Computed values

Task: estimate the DFT-r2SCAN result for YFe2N6 (P6/mmm).
Answer: calculated energy band gap 0.00 eV

Task: estimate the DFT (LDA) result for Y2ZnAl (P4/mmm).
Answer: calculated energy band gap 0.00 eV

Task: estimate the HISS result for tetragonal Sr5Ag (P4/mmm, No. 123).
Answer: calculated energy band gap 0.00 eV

Q: What does DFT-PBEsol give for tetragonal CuTa4W5 (P4/mmm, No. 123)?
A: The calculated energy band gap is 0.00 eV.

Q: What does M11 give for trigonal Cd3Mg3S2Se4 (P3m1, No. 156)?
A: The calculated energy band gap is 6.78 eV.

Q: What does HISS give for orthorhombic CoPtNi2Si4 (Fmm2, No. 42) (I4mm-ordered, unlike-pair fraction 100%)?
A: The calculated energy band gap is 0.00 eV.

Q: What does r2SCAN+D3(BJ)-ATM give for C17H22B10 (P-1) (at 0.5 GPa) (remark: doubtful: the cell isn't fully relaxed)?
A: The calculated energy band gap is 2.06 eV.

Task: estimate the B1WC result for monoclinic Hf2S2SeTe (Pm, No. 6) (Pm-ordered, unlike-pair fraction 60%) (remark: doubtful: a label or description may not fit the structure that was computed).
Answer: calculated energy band gap 0.69 eV

Task: estimate the MS-PBEl result for monoclinic HfNbCrN3 (C2/c, No. 15).
Answer: calculated energy band gap 0.00 eV

Task: estimate the DFT-HSE06 result for hexagonal Mg3S2Se (P6_3mc, No. 186).
Answer: calculated energy band gap 3.93 eV

Task: estimate the HSE06+D3 result for monoclinic C6Cl2N2S4 (P2_1/c, No. 14) (under biaxial strain of +2.4% in the (001) plane, other dimensions fixed).
Answer: calculated energy band gap 1.57 eV

Q: What does DFT-HSE06 give for monoclinic KLaZr2O6 (C2/m, No. 12)?
A: The calculated energy band gap is 5.27 eV.

Task: estimate the CAM-B3LYP result for monoclinic C31H19N3 (Cc, No. 9).
Answer: calculated energy band gap 5.98 eV

Q: What does HSE03 give for orthorhombic Ta5Rh (Cmmm, No. 65) (+1% axial strain in the [100] direction)?
A: The calculated energy band gap is 0.00 eV.

Task: estimate the optB86b-vdW result for orthorhombic Fe6In2SnPb3 (Imm2, No. 44) (under 9 GPa pressure) (remark: not the ground state).
Answer: calculated energy band gap 0.00 eV

Q: What does HSEsol give for hexagonal MoVS2Se2 (P-6m2, No. 187)?
A: The calculated energy band gap is 0.00 eV.

Task: estimate the r2SCANh result for cubic LiTiIrSi (F-43m, No. 216).
Answer: calculated energy band gap 1.84 eV

Task: estimate the HSE06+D3(BJ) result for monoclinic HfZrVTe6 (Cm, No. 8) (opposite spins on successive (001) layers).
Answer: calculated energy band gap 0.00 eV

Q: What does DFT-HSE06 give for CrRu2MgZn (Pmmn) (+2.25% biaxial strain in the (100) plane)?
A: The calculated energy band gap is 0.00 eV.

Q: What does DFT-HSE06 give for orthorhombic Hf3Rh5 (Pbam, No. 55)?
A: The calculated energy band gap is 0.00 eV.

Q: What does DFT-r2SCAN give for rhombohedral In3BAs4 (R-3m, No. 166) (under 6 GPa pressure)?
A: The calculated energy band gap is 0.00 eV.

Q: What does DFT-HSE06 give for monoclinic Ag2CuAu9 (C2/m, No. 12) (under biaxial strain of +1.5% in the (100) plane)?
A: The calculated energy band gap is 0.00 eV.

Q: What does DFT-PBEsol give for CsScMnCl6 (P312) (on the lattice of CsScMnBr6)?
A: The calculated energy band gap is 2.39 eV.

Task: estimate the EV93 result for triclinic C8H6Cl4 (P-1, No. 2).
Answer: calculated energy band gap 3.41 eV